{"compound": "rhombohedral YScIr₃Al", "space_group": "R3m", "method": "r²SCAN", "magnetic moment per atom [μB per atom]": 0.00}
{"compound": "LiNiAsO4", "space_group": "Pnma", "method": "r²SCAN", "magnetic moment per atom [μB per atom]": 0.00}
{"compound": "Sr4HfO6", "space_group": "R-3c", "method": "r2SCAN0", "magnetic moment per atom [μB per atom]": 0.00}
{"compound": "SrIn2Te2Se2", "space_group": "F222", "method": "r2SCAN+rVV10", "magnetic moment per atom [μB per atom]": 0.00}